ordered WTe0.75Se1.25, two-dimensional (2D) nanosheet | GGA-PBE (remark: doubtful: it includes the strain energy of another functional's geometry) | mixing enthalpy ΔH_mix with respect to WTe2 and WSe2 in the same 2D structure 10.83 meV atom⁻¹
W3Te5Se, sheet | PET-OMAD-S+D3(BJ) (machine-learned potential) (remark: doubtful: the cell and its end members may not have kept one structure) | mixing enthalpy ΔH_mix with respect to WTe2 and WSe2 in the same 2D structure 6.133 meV atom⁻¹
SeTeW, two-dimensional (2D) nanosheet | GGA-PBE (remark: doubtful: it includes the strain energy of another functional's geometry) | mixing enthalpy ΔH_mix with respect to WTe2 and WSe2 in the same 2D structure -10.52 meV atom⁻¹
Se4Te2W3, two-dimensional (2D) nanosheet | HSE06+D3(BJ)-ATM (remark: doubtful: it includes the strain energy of another functional's geometry) | mixing enthalpy ΔH_mix with respect to WTe2 and WSe2 in the same 2D structure 8.863 meV atom⁻¹